Calculated properties

When Ge2Si (001) (Cmcm, no. 63) (H-passivated thin film, t = 13.1 Å) is calculated with PET-OMat-S (machine-learned potential), the surface energy γ relative to the bulk crystal and gas-phase H2 is 0.160 J/m^2.
When CuPt-type InAlP2 (11-20) (8.1-Å-thick slab) is calculated with WC, the IP is 5.72 eV.